Calculated properties

compound  symmetry  case  lab value  theory  remark  result
LiCrBr4  P2/m  -  -  vdW-DF-C09  -  m<sub>h</sub>* (harmonic average over directions) 1.307 m_0; isotropic shear modulus μ (Hill approximation) 15.88 GPa; aggregate Young's modulus Y (VRH) 39.22 GPa; largest on-site spin moment 3.072 Bohr magnetons; Poisson's ratio (Voigt–Reuss–Hill average) 0.234
ordered Mg<sub>0.25</sub>Cd<sub>0.75</sub>S  P-43m, cubic  -  -  LDA  doubtful: it includes the strain energy of another functional's geometry  alloy formation enthalpy from the F-43m parent compounds CdS and MgS -0.076 meV per atom
N<sub>5</sub>S<sub>5</sub>Cl  C2/c, monoclinic  C<sub>N</sub> defect (site 1 of 3), 1 in every 20 substituted  -  SevenNet-l3i5+D3(BJ) (machine-learned potential)  -  substitution energy E<sub>sub</sub> 1.86 eV
MgCu<sub>4</sub>P<sub>2</sub>  -  (001) surface slab, ~9 Å thick, indexed on the ordered crystal's axes, outermost Mg replaced by Cd  -  HSE06  -  computed band gap 0.00 eV
TaRh<sub>2</sub>Al(110) slab  P4/mmm, tetragonal  film thickness 8.1 Å  -  BEEF-vdW  doubtful: it includes the strain energy of another functional's geometry  E<sub>surf</sub> 2.39 J m⁻²
americium diiodide (AmI<sub>2</sub>)  P2<sub>1</sub>/c, monoclinic  (001) surface, film thickness 7.6 Å  -  PBEsol+U  -  net magnetization 2.33 μB per atom
GaTaO4  C2/m  (001) surface, 19.1 Å film  -  r2SCAN  -  E<sub>surf</sub> 0.57 J m⁻²
Ag3LaGa2O6  C2/m  -  -  AM05  doubtful: it includes the strain energy of another functional's geometry  alloy formation enthalpy from the R-3m parent compounds AgGaO<sub>2</sub> and AgLaO<sub>2</sub> 84.75 meV per atom
ordered Mg<sub>0.25</sub>Cd<sub>0.5</sub>Zn<sub>0.25</sub>O  P2/m, monoclinic  Cd<sub>Zn</sub><sup>×</sup> defect, pure-element reservoirs, 32-atom supercell  -  HSE06  -  ΔE<sub>f</sub> 0.95 eV
Ag<sub>5</sub>Cu<sub>2</sub>  I4/mmm, tetragonal  Mg<sub>Ag</sub> defect (site 3 of 3), 1 in every 25 substituted  -  r2SCAN  -  average of the 12 shortest interatomic distances from the doping site 2.903 Å; atomic volume change ΔΩ/Ω<sub>0</sub> 0.145 %
vacancy-ordered double perovskite Rb2TeI6  P4/mnc  neutral I vacancy (5-fold site), 36-atom cell, from the pure elements  -  LDA  doubtful: it includes the strain energy of another functional's geometry  ΔE<sub>f</sub> 1.63 eV
WMo2O6  P42/mnm  (001) surface, 16.2 Å film  -  r2SCAN  -  workfunction 3.79 eV
ordered CsPbI<sub>2.25</sub>Br<sub>0.75</sub>  Pm, monoclinic  -  -  PBEsol  -  effective mass of electrons 0.67 m_0
Ir<sub>3</sub>Co<sub>4</sub>Pt  P4mm, tetragonal  -  -  PET-OMat-S (machine-learned potential)  -  volume 12.9 Å3/atom
Nb<sub>3</sub>Mo<sub>5</sub>  Im-3m, cubic  Mo<sub>Nb</sub><sup>×</sup> defect, 32-atom host supercell  -  HSE06  -  N(E) within ~0.4 eV of E<sub>F</sub> 0.478 states/eV per atom
ordered In<sub>0.6</sub>Al<sub>0.4</sub>P<sub>0.2</sub>As<sub>0.8</sub>  Imm2, orthorhombic  -  -  HSE06  -  computed band gap 1.39 eV
ordered SrTe<sub>0.25</sub>S<sub>0.75</sub>  Pm-3m, cubic  -  -  PBEsol  -  ΔH<sub>f</sub> -1.99 eV per atom
tantalum tetratelluride (TaTe<sub>4</sub>)  C2/c, monoclinic  Pd<sub>Ta</sub> defect, 1 in every 6 substituted  -  N12  -  computed energy gap between occupied and unoccupied states 0.000 eV
Zr<sub>3</sub>W<sub>3</sub>Al<sub>2</sub>C<sub>4</sub>  P3m1, trigonal  -  -  HISS  -  N(E) within ~0.4 eV of E<sub>F</sub> 0.323 states/eV per atom
CoNi<sub>3</sub>Cu<sub>2</sub>  -  (0001) surface slab, around 12 angstroms thick, outermost nickel swapped out for ruthenium  -  r2SCAN  -  net magnetization 0.61 μB per atom
Hf<sub>2</sub>ZnC(11-20) slab  R-3m, rhombohedral  film thickness 4.9 Å  -  LDA  -  workfunction 3.29 eV
9R copper(0001) slab  -  film thickness 12.4 Å  Cu (Fm-3m): mean surface energy = 1.65 J/m² (solid-vapour)  EAM (force field)  -  E<sub>surf</sub> 1.22 J m⁻²
Sr<sub>2</sub>N<sub>2</sub>Cl  C2/c, monoclinic  V<sub>N</sub><sup>×</sup> defect, pure-element reservoirs, 30-atom supercell  -  r2SCAN+D3(BJ)-ATM  -  ΔE<sub>f</sub> 0.58 eV
YCo<sub>3</sub>NiSn<sub>6</sub>  Cm, monoclinic  -  -  PBEsol  -  N(E) within ~0.4 eV of E<sub>F</sub> 0.604 states/eV per atom; alloy formation enthalpy from the I-42m parent compounds YCo<sub>4</sub>Sn<sub>6</sub> and YNi<sub>4</sub>Sn<sub>6</sub> 3.258 meV per atom